DFT results

## CuHfLiNd₃O₂₈S₄Te₄ (P1, no. 1)
r2SCAN+U results
bulk modulus K: 41 GPa